Calculated properties

monoclinic HfO2 (P21/c), interstitial C, net spin 0 μB at charge +4 and 1 μB at charge +3, in a metastable form at charge +3
functional: HSE06
remark: one charge is never the lowest (negative U); the host also self-traps holes; from an extrapolated curve; such barriers missed their lab check, and real ones can be far lower
Marcus activation energy for hole capture by the defect in charge state +3: 2.48 eV

diamond cubic Si (Fd-3m), S on Si's site, net spin 0 μB at charge +2 and 1 μB at charge +1
functional: HSE06
remark: such barriers missed their lab check, and real ones can be far lower
Marcus activation energy for hole capture by the defect in charge state +1: 2.24 eV